First-principles data

compound & case & functional & remark & result \\
\hline
amorphous SiO2 with 4.1 OH per nm² & reaction O-[C3H9Si]* + Ta(NMe2)5 → O-Ta(NMe2)4* + [C3H9Si]NMe2 (Ta(NMe2)5 = pentakis(dimethylamido)tantalum) at a full inhibitor layer of (dimethylamino)trimethylsilane (bound by SiMe3(NMe2) + H* → SiC3H9* + C2H7N; 2.8 per nm²), 1.45 nm² cell, gas at 10 Pa & transition-state theory on HSE06-D3(BJ)//r²SCAN+rVV10 & not checked against measurements; from a constrained structure, not a true saddle; one patch of a glass that a learned potential made; the final products' energy is unknown; the slab has a lower form; with estimated vibrations & log10 of the net turnover frequency in s⁻¹ at 150 °C, neglecting competing reactions -39.7; log10 of the net turnover frequency in s⁻¹ at 250 °C, neglecting competing reactions -32.7; log10 of the net turnover frequency in s⁻¹ at 350 °C, neglecting competing reactions -27.9 \\
clean Ru(0001) & reaction Ta(NMe2)5 → Ta(NMe2)4* + NMe2* (Ta(NMe2)5 = pentakis(dimethylamido)tantalum) at a full inhibitor layer of butanethiol (bound by BuSH → C4H9S* + ½ H2; 5.7 per nm²), less one molecule per cell,, lateral cell area 1.57 nm², under 10 Pa of gas & transition-state theory on r²SCAN+rVV10 & not checked against measurements; from a constrained structure, not a true saddle; the final products' energy is unknown; with estimated vibrations & log10 of the net turnover frequency in s⁻¹ at 150 °C, neglecting competing reactions -74.9; log10 of the net turnover frequency in s⁻¹ at 250 °C, neglecting competing reactions -61.9; log10 of the net turnover frequency in s⁻¹ at 350 °C, neglecting competing reactions -53.0 \\
a-Al2O3 (7.2 OH/nm²) & reaction O-[C3H9Si]* + GaCl3 → O-GaCl2* + [C3H9Si]Cl at a full inhibitor layer of (dimethylamino)trimethylsilane (bound by SiMe3(NMe2) + H* → SiC3H9* + C2H7N; 2.7 per nm²), lateral cell area 1.11 nm², under 10 Pa of gas & transition-state theory on optB88-vdW//r²SCAN+rVV10 & not checked against measurements; one patch of a glass that a learned potential made; the slab has a lower form; with estimated vibrations & log10 of the net turnover frequency in s⁻¹ at 150 °C, neglecting competing reactions -5.1; log10 of the net turnover frequency in s⁻¹ at 250 °C, neglecting competing reactions -3.0; log10 of the net turnover frequency in s⁻¹ at 350 °C, neglecting competing reactions -2.6 \\
amorphous HfO2 with 6.7 OH per nm² & reaction [C5H7O2]* + HfCp2Me2 → Me* + [C5H7O2]Hf(C5H5)2Me* (HfCp2Me2 = bis(cyclopentadienyl)dimethylhafnium) at a full inhibitor layer of acetylacetone (enol) (bound by Hacac + OH* → C5H7O2* + H2O; 3.3 per nm²), less one molecule per cell,, 1.19 nm² cell, gas at 10 Pa & transition-state theory on rev-vdW-DF2//r²SCAN+rVV10 & not checked against measurements; a product has no bond to the surface, and might desorb; an unconfirmed saddle; one patch of a glass that a learned potential made; the product can fall back, so it assumes a further step that takes 1 s; with estimated vibrations & log10 of the net turnover frequency in s⁻¹ at 150 °C, neglecting competing reactions -17.6; log10 of the net turnover frequency in s⁻¹ at 250 °C, neglecting competing reactions -17.3; log10 of the net turnover frequency in s⁻¹ at 350 °C, neglecting competing reactions -17.0 \\
bare Mo(110) & reaction Hf(OtBu)4 → C16H35HfO4* + H* (by C-H scission; Hf(OtBu)4 = tetrakis(tert-butoxo)hafnium), 1.54 nm² cell, gas at 10 Pa & transition-state theory on optB88-vdW//r²SCAN+rVV10 & r2SCAN+rVV10 missed its lab check on sticking probabilities; with estimated vibrations & log10 of the net turnover frequency in s⁻¹ at 150 °C, neglecting competing reactions 4.0; log10 of the net turnover frequency in s⁻¹ at 250 °C, neglecting competing reactions 4.0; log10 of the net turnover frequency in s⁻¹ at 350 °C, neglecting competing reactions 4.0; log10 of the net turnover frequency in s⁻¹ at 450 °C, neglecting competing reactions 4.0 \\
Cu2O(100) with a bridging OH density of 5.6 nm⁻², as a model of the native oxide on Cu & reaction O-H* + Hf(NMe2)4 → O-Hf(NMe2)3* + HNMe2 (Hf(NMe2)4 = tetrakis(dimethylamido)hafnium) at a full inhibitor layer of bis(dimethylamino)dimethylsilane (bound by SiMe2(NMe2)2 + H* → SiC4H12N* + C2H7N; 1.4 per nm²), less one molecule per cell,, lateral cell area 1.43 nm², under 10 Pa of gas & transition-state theory on HSE06-D3(BJ)//r²SCAN+rVV10 & not checked against measurements; an unconfirmed saddle; the separated products may be too high; with estimated vibrations & log10 of the net turnover frequency in s⁻¹ at 150 °C, neglecting competing reactions 4.1; log10 of the net turnover frequency in s⁻¹ at 250 °C, neglecting competing reactions 4.1; log10 of the net turnover frequency in s⁻¹ at 350 °C, neglecting competing reactions 4.0 \\
amorphous Si3N4 film surface with NH2 and NH site densities of 4.3 and 4.3 nm⁻², respectively & reaction RuO4 → RuO4* (in which the surface's Si-N bond parts) at a full inhibitor layer of acetic acid (bound by AcOH + NH2* → C2H3O2* + NH3; 4.3 per nm²), lateral cell area 1.16 nm², under 10 Pa of gas & transition-state theory on HSE06-D3(BJ)//r²SCAN+rVV10 & not checked against measurements; from a constrained structure, not a true saddle; its edge-sharing tetrahedra may be unusually reactive; its electronic state is in doubt; one patch of a glass that a learned potential made; the final products' energy is unknown; the slab has a lower form; with estimated vibrations & log10 of the net turnover frequency in s⁻¹ at 150 °C, neglecting competing reactions -37.5; log10 of the net turnover frequency in s⁻¹ at 250 °C, neglecting competing reactions -30.2; log10 of the net turnover frequency in s⁻¹ at 350 °C, neglecting competing reactions -25.2 \\
bare TiN(100) & reaction Ru(C6H6)(chd) → Ru(chd)* + C6H6* (Ru(C6H6)(chd) = (benzene)(1,3-cyclohexadiene)ruthenium) at a full inhibitor layer of aniline (bound by aniline → C6H6N* + ½ H2; 4.5 per nm²), less one molecule per cell,, 1.78 nm² cell, gas at 10 Pa & transition-state theory on rev-vdW-DF2//r²SCAN+rVV10 & not checked against measurements; a by-product's leaving isn't counted; from a constrained structure, not a true saddle; its electronic state is in doubt; with estimated vibrations & log10 of the net turnover frequency in s⁻¹ at 150 °C, neglecting competing reactions -33.6; log10 of the net turnover frequency in s⁻¹ at 250 °C, neglecting competing reactions -27.4; log10 of the net turnover frequency in s⁻¹ at 350 °C, neglecting competing reactions -23.1 \\
Si(100) (2×1) reconstructed surface with every dimer atom capped by one H & reaction Si-H* + aniline → Si-NHPh* + H2, lateral cell area 1.18 nm², under 10 Pa of gas & transition-state theory on HSE06-D3(BJ)//r²SCAN+rVV10 & r2SCAN+rVV10 missed its lab check on sticking probabilities; a lower path may exist; with estimated vibrations & log10 of the net turnover frequency in s⁻¹ at 150 °C, neglecting competing reactions -15.1; log10 of the net turnover frequency in s⁻¹ at 250 °C, neglecting competing reactions -12.3; log10 of the net turnover frequency in s⁻¹ at 350 °C, neglecting competing reactions -10.5; log10 of the net turnover frequency in s⁻¹ at 450 °C, neglecting competing reactions -9.1 \\
clean Cu(111) & reaction [C2H5S]* + HfCp(NMe2)3 → NMe2* + [C2H5S]Hf(C5H5)(NMe2)2 (HfCp(NMe2)3 = (cyclopentadienyl)tris(dimethylamido)hafnium) at a full inhibitor layer of ethanethiol (bound by EtSH → C2H5S* + ½ H2; 6.1 per nm²), less one molecule per cell,, lateral cell area 1.48 nm², under 10 Pa of gas & transition-state theory on rev-vdW-DF2//r²SCAN+rVV10 & not checked against measurements; from a constrained structure, not a true saddle; the separated products may be too high; with estimated vibrations & log10 of the net turnover frequency in s⁻¹ at 150 °C, neglecting competing reactions -28.6; log10 of the net turnover frequency in s⁻¹ at 250 °C, neglecting competing reactions -23.7; log10 of the net turnover frequency in s⁻¹ at 350 °C, neglecting competing reactions -20.3 \\
a-TiO2 (4.1 OH/nm²) & reaction O-H* + Ru(EtCp)(dmpd) → O-Ru(dmpd)* + EtCpH (Ru(EtCp)(dmpd) = (2,4-dimethylpentadienyl)(ethylcyclopentadienyl)ruthenium), lateral cell area 1.46 nm², under 10 Pa of gas & transition-state theory on r²SCAN+rVV10 & this method missed its lab check on sticking probabilities; one patch of a glass that a learned potential made; the product can fall back, so it assumes a further step that takes 1 s; with estimated vibrations & log10 of the net turnover frequency in s⁻¹ at 150 °C, neglecting competing reactions -11.0; log10 of the net turnover frequency in s⁻¹ at 250 °C, neglecting competing reactions -10.0; log10 of the net turnover frequency in s⁻¹ at 350 °C, neglecting competing reactions -8.5; log10 of the net turnover frequency in s⁻¹ at 450 °C, neglecting competing reactions -7.3 \\
hydroxylated monoclinic ZrO2(-111), with 4.5 bridging OH per nm² & reaction O-[C3H9Si]* + Hf(NMe2)4 → O-Hf(NMe2)3* + [C3H9Si]NMe2 (Hf(NMe2)4 = tetrakis(dimethylamido)hafnium) at a full inhibitor layer of (dimethylamino)trimethylsilane (bound by SiMe3(NMe2) + H* → SiC3H9* + C2H7N; 3.0 per nm²), 1.33 nm² cell, gas at 10 Pa & transition-state theory on r²SCAN+rVV10 & not checked against measurements; from a constrained structure, not a true saddle; the final products' energy is unknown; with estimated vibrations & log10 of the net turnover frequency in s⁻¹ at 150 °C, neglecting competing reactions -50.5; log10 of the net turnover frequency in s⁻¹ at 250 °C, neglecting competing reactions -42.4; log10 of the net turnover frequency in s⁻¹ at 350 °C, neglecting competing reactions -36.9 \\
clean W(110) & reaction Hf(OtBu)4 → Hf(OtBu)3* + OtBu* (Hf(OtBu)4 = tetrakis(tert-butoxo)hafnium) at a full inhibitor layer of ethanol (bound by EtOH → C2H5O* + ½ H2; 6.7 per nm²), less one molecule per cell,, lateral cell area 1.48 nm², under 10 Pa of gas & transition-state theory on rev-vdW-DF2//r²SCAN+rVV10 & not checked against measurements; a higher saddle may lie on the way; a product has no bond to the surface, and might desorb; an inhibitor lifts off the surface, over an unknown barrier; from a constrained structure, not a true saddle; includes a rearrangement of the surface; the inhibitors move aside, over an unknown barrier; the product can fall back, so it assumes a further step that takes 1 s; the reference layer relaxed to a lower form; with estimated vibrations & log10 of the net turnover frequency in s⁻¹ at 150 °C, neglecting competing reactions -31.5; log10 of the net turnover frequency in s⁻¹ at 250 °C, neglecting competing reactions -29.6; log10 of the net turnover frequency in s⁻¹ at 350 °C, neglecting competing reactions -28.3 \\
Ge(100)-(2×1), with one H on each dimer atom & reaction BuSH → SBu* + H* (by S-H scission; BuSH = butanethiol), 1.28 nm² cell, gas at 10 Pa & transition-state theory on r²SCAN+rVV10 & this method missed its lab check on sticking probabilities; the product can fall back, so it assumes a further step that takes 1 s & log10 of the net turnover frequency in s⁻¹ at 150 °C, neglecting competing reactions -12.3; log10 of the net turnover frequency in s⁻¹ at 250 °C, neglecting competing reactions -10.2; log10 of the net turnover frequency in s⁻¹ at 350 °C, neglecting competing reactions -10.4; log10 of the net turnover frequency in s⁻¹ at 450 °C, neglecting competing reactions -10.8 \\
clean Pt(111) & reaction Hf(NMe2)4 → C8H23HfN4* + H* (by C-H scission; Hf(NMe2)4 = tetrakis(dimethylamido)hafnium) at a full inhibitor layer of butanethiol (bound by BuSH → C4H9S* + ½ H2; 5.4 per nm²), lateral cell area 1.67 nm², under 10 Pa of gas & transition-state theory on r²SCAN+rVV10 & not checked against measurements; a higher saddle may lie on the way; a product has no bond to the surface, and might desorb; a surface atom is drawn up, over an unknown barrier; an unconfirmed saddle; assumes that the H is carried off; with estimated vibrations & log10 of the net turnover frequency in s⁻¹ at 150 °C, neglecting competing reactions -28.1; log10 of the net turnover frequency in s⁻¹ at 250 °C, neglecting competing reactions -23.9; log10 of the net turnover frequency in s⁻¹ at 350 °C, neglecting competing reactions -21.0 \\
amorphous Si2N2O with 1.7 NH2, 3.4 OH and 3.4 NH per nm² & reaction N-H* + HfCp(NMe2)3 → N-Hf(C5H5)(NMe2)2* + HNMe2 (HfCp(NMe2)3 = (cyclopentadienyl)tris(dimethylamido)hafnium), 1.18 nm² cell, gas at 10 Pa & transition-state theory on ωB97M-V//r²SCAN+rVV10 & r2SCAN+rVV10 missed its lab check on sticking probabilities; a lower path may exist; its edge-sharing tetrahedra may be unusually reactive; one patch of a glass that a learned potential made; the slab has a lower form; with estimated vibrations & log10 of the net turnover frequency in s⁻¹ at 150 °C, neglecting competing reactions 1.6; log10 of the net turnover frequency in s⁻¹ at 250 °C, neglecting competing reactions 0.7; log10 of the net turnover frequency in s⁻¹ at 350 °C, neglecting competing reactions 0.1; log10 of the net turnover frequency in s⁻¹ at 450 °C, neglecting competing reactions -0.3 \\